Simulation summary

PBEsol run on BaYAg2 (P4/mmm), (110) surface, 5.3 Å film finished: density of states within about 0.2 eV of the Fermi energy = 1.089 states/eV per atom
AM05 run on HfTaNbC3 (P3m1), substitutional Si impurity at the C site (Si_C) (site 5 of 6), site fraction 1/24 (remark: doubtful: it includes the strain energy of another functional's geometry) finished: substitution energy E_sub = 2.33 eV
PBEsol run on TiPdSi (Pnma), substitutional In impurity at the Si site (In_Si), site fraction 1/8 finished: substitution energy E_sub = 2.33 eV
WC run on ordered Ba0.5Sr0.5 (P-3m1), (10-10) surface, 7.4 Å thick layer finished: electron work function = 2.40 eV
mBEEF run on La2Pd6Al, (10-10) film, about 10 Å thick (on the ordered crystal's own axes), with Y for the outermost La finished: theoretical electronic band gap = 0.00 eV
r²SCAN+D3(BJ) run on BaBiSbO4 (C2/m) finished: atomic volume = 20.1 Å^3/atom
r²SCAN+D3(BJ) run on AsTe2 (P21), neutral As monovacancy (V_As) (site 1 of 2), 36-atom cell, As-rich growth conditions finished: formation enthalpy = 1.17 eV
TM run on Pb2SeTe (Pmn21), (100) surface, 11.4 Å film finished: E_vac − E_CBM = 3.98 eV
PBEsol run on Ti2Al5 (C2/m) finished: density of states within about 0.2 eV of the Fermi energy = 0.581 states/eV per atom
WC run on LuCuZnAs2 (P3m1), (11-20) surface, 8.1 Å thick layer (remark: doubtful: it includes the strain energy of another functional's geometry) finished: E_surf = 0.90 J m⁻²
MACE-MPA-0 (machine-learned potential) run on Y3PdAg2 (P-3m1) finished: modulus of rigidity (Hill average) = 30.13 GPa, aggregate Young's modulus Y (VRH) = 78.85 GPa, stiffness matrix element C11 = 109.5 GPa, stiffness matrix element C12 = 50.92 GPa, stiffness matrix element C13 = 46.54 GPa, stiffness matrix element C33 = 110.1 GPa
MACE-MPA-0 (machine-learned potential) run on HfZrO (P3m1), neutral antisite Zr on the Hf sublattice (Zr_Hf), 27-atom host supercell, chemical potentials taken from the elemental phases finished: formation enthalpy = -0.03 eV